According to HSE06, the In–N complex (In(Hf)–N(O)) in monoclinic hafnium oxide (charge +1, spin 1/2, on the O site with 3 Hf at a mean 2.08 Å, about C1 symmetry, nucleus: Hf with 6 O at 2.05 to 2.24 Å and 1 N at 2.25 Å, 2.25 Å from the atom with the most spin) (remark: the isotropic part lacks core polarization) has a principal component of A(¹⁷⁷Hf) with the smallest absolute value of -15.3 MHz, a ¹⁷⁷Hf principal hyperfine coupling constant (middle by magnitude) of -15.9 MHz and a principal component of A(¹⁷⁷Hf) with the largest absolute value of -18.1 MHz.
According to r2SCAN+rVV10, the reaction Al-O + HCl → Al-Cl + H-O of one molecule with one Al-O bond in vitreous Zr2Al2O7 (one representative site: d(Al–O) = 1.81 Å, attacked Al neighbors 5 O, leaving O neighbors 1 Al + 2 Zr, ∠Al–O–X = 101°, 125° from this bond) (remark: a learned potential made the glass; other bonds change too; the molecule falls apart with no barrier; the attacked bond doesn't fully break) has a change in zero-point energy on reaction (from the free molecule and the empty glass) of 0.19 eV.
At the DD-PBE0 on HSE06 geometries level, Cr substituting for B in zinc-blende boron nitride (charge +1, spin 1, about Td symmetry, nucleus: Cr with 4 N at 1.77 Å, part of the defect and with the most spin) shows a spin-up minus spin-down electron count in the atom's Voronoi cell of 1.955 electrons.
At the r2SCAN+rVV10//rev-vdW-DF2 level, the dissociation of adsorbed Co(acac)3 into adsorbed Co(acac)2 and adsorbed acac on Co(0001) (acac: acetylacetonate) (remark: this method puts whole depositions too far uphill; its magnetic state may differ from rev-vdW-DF2's) shows a reaction energy relative to isolated adsorbed species, without coadsorbate interactions of -0.17 eV.